{"compound": "Rb₃NaH₄Po₄", "space_group": "#44", "method": "PBEsol", "volume [Å³/atom]": 30.7}